DFT results

tungsten(IV) telluride, two-dimensional (2D) nanosheet by LDA => electron affinity χ 4.0 eV
(110)-oriented Cs2LuAgF6 surface (Fm-3m), d_slab = 12.9 Å by PBEsol => electron affinity χ 3.3 eV
(100)-oriented CsClF2 surface (C2/m), d_slab = 12.5 Å by HSE06 => electron affinity χ 2.1 eV
(11-20)-oriented CsYMnBr6 surface (P312), d_slab = 7.0 Å by r²SCAN => electron affinity χ 3.5 eV
Ga3BN3P (P3m1), (11-20) surface, 4.8 Å film by HISS => electron affinity χ 3.6 eV
(100)-oriented Rb4OBr2 surface (I4/mmm), d_slab = 8.1 Å by optPBE-vdW => electron affinity χ 2.3 eV
(100)-oriented strontium zincate surface (Pnma), d_slab = 14.5 Å by LDA (remark: doubtful: the cells may differ in a second way, such as a distortion that only some of them made, so their differences needn't come from the stated change) => electron affinity χ 3.9 eV
Na4GaI5 (C2/m), (100) surface, 13.1 Å film by MS1 => electron affinity χ 1.9 eV
(100)-oriented Si2CSn surface (Fmm2), d_slab = 12.8 Å by PBEsol => electron affinity χ 4.2 eV
(010)-oriented Sc2Ag2SnS6 surface (C2/m), d_slab = 16.7 Å by PBEsol => electron affinity χ 4.5 eV
(001)-oriented aluminum(III) oxide surface (P2_1/c), d_slab = 10.1 Å by BLYP => electron affinity χ 4.5 eV [experimental value: Al2O3 (phase not stated): electron affinity 1.92 eV]
(001)-oriented pyrite-type GeN2 surface, d_slab = 7.0 Å by PBEsol => electron affinity χ 4.0 eV
Pb3S2Se (P21/m), (010) surface, 4.2 Å film by TASK => electron affinity χ 2.1 eV
cubic CaZrF6 (Fm-3m), (001) surface, 4.3 Å film by N12 => electron affinity χ 2.8 eV
(001)-oriented CdHfF6 surface (Fm-3m), d_slab = 12.6 Å by rev-vdW-DF2 => electron affinity χ 4.8 eV
(11-20)-oriented corundum-type dititanium trioxide surface (R-3c), d_slab = 7.6 Å by r²SCAN => electron affinity χ 3.7 eV
(010)-oriented MgBeCd2Te4 surface (Cm), d_slab = 4.4 Å by r²SCAN => electron affinity χ 3.0 eV
MgSiO3 post-perovskite (Cmcm), (110) surface, 7.7 Å film by r²SCAN => electron affinity χ 2.8 eV
(110)-oriented cupric molybdate surface (Cmcm), d_slab = 9.6 Å by r2SCAN+rVV10 => electron affinity χ 5.2 eV
(100)-oriented niobyl arsenate surface (P4/n), d_slab = 13.2 Å by PBEsol => electron affinity χ 5.5 eV
silver tetrachloroaurate (C2/c), two-dimensional (2D) nanosheet, number of layers: 1 by HSE06+D3 => electron affinity χ 5.4 eV
(11-20)-oriented Cd2HgSe2Te surface (P3m1), d_slab = 6.6 Å by PBEsol => electron affinity χ 4.1 eV
ZnTa2O6 (P42/mnm), (100) surface, 4.7 Å film by vdW-DF3-opt2 => electron affinity χ 4.3 eV
(100)-oriented K3InBr4 surface (I4/mmm), d_slab = 9.8 Å by r²SCAN => electron affinity χ 1.8 eV
CsZnI3 (C2/m), (110) surface, 8.2 Å film by MS2 => electron affinity χ 2.3 eV
(100)-oriented Hf2CuIn surface (I4/mmm), d_slab = 4.4 Å by r²SCAN => electron affinity χ 4.0 eV
(11-20)-oriented BaV2F6 surface (P-31m), d_slab = 11.0 Å by PBEsol (remark: not the ground state) => electron affinity χ 2.4 eV
SrLaAuGe (F-43m), (110) surface, 5.3 Å film by PBEsol => electron affinity χ 2.7 eV
(010)-oriented YSeO3F surface (P2_1/m), d_slab = 14.0 Å by rev-vdW-DF2 => electron affinity χ 2.8 eV
(001)-oriented Al2GeO5 surface (Cmcm), d_slab = 14.2 Å by vdW-DF3-opt2 => electron affinity χ 4.7 eV
GaAl3P2Sb2 (Cm), (010) surface, 10.3 Å film by HSE06 => electron affinity χ 4.2 eV
Cd3S2Te (Fdd2), (010) surface, 12.8 Å film by PBEsol => electron affinity χ 4.4 eV